Computed values

## H/Si(001)-(2×1), band of the Si-H stretch of SiH2 bonded to two Si (the higher in wavenumber of 2 such; one mode per cell) at the reacting site before the step H* + H* → H2(g) (with both atoms from the first of two neighbouring top atoms that aren't dimerised (SiH-H and GeH-H); each site atom also has an outer H), cell covering 2.4 square nanometres
DFT-PBEsol results
harmonic vibrational wavenumber ν̃: 2120 1/cm

## α-cristobalite SiO<sub>2</sub>(101) at a coverage of 4.9 NH<sub>2</sub> nm⁻², band of the Si-N stretch of NH bonded to Hf and Si (mixed with the motion of the slab's own bonds; one mode per cell) at the reacting site after the step N-H* + HfCl4 → N-HfCl3* + HCl, cell covering 1.6 square nanometres
HSE06-D3(BJ) results
remark: such values missed their lab check in r2SCAN+rVV10; one of several forms of this termination; the product may have lower forms
harmonic vibrational wavenumber ν̃: 948 1/cm

## β-Si<sub>3</sub>N<sub>4</sub>, nitrogen vacancy paired with magnesium at the silicon position, charge -1, Cs symmetry, local vibrational mode: the highest of 2, mostly of atoms other than the defect's Mg
DFT-r2SCAN results
ω<sub>harm</sub>: 1196 1/cm

## hydroxylated (-111) surface of monoclinic HfO<sub>2</sub> with 2.3 terminal OH/nm² and 2.3 bridging OH/nm², gain peak (mostly the O-H stretch of hydrogen-bonded OH bonded to two Hf) in the infrared difference spectrum (after less before, reacting groups only, field normal to the surface, 20 cm-1 line width) of the step O-H* + O-HfCl3* → (O)2HfCl2* + HCl (earlier: HfCl4 binds at O-H and loses Cl as HCl), cell covering 1.3 square nanometres
r2SCAN+rVV10 results
remark: such values missed their lab check in r2SCAN+rVV10; the product may have lower forms
harmonic vibrational wavenumber ν̃: 3127 1/cm